First-principles data

Al2 As1 In3 N3 P1 in Pm, #6 by PET-OMAD-S (machine-learned potential) → ΘD (elastic) 333.8 K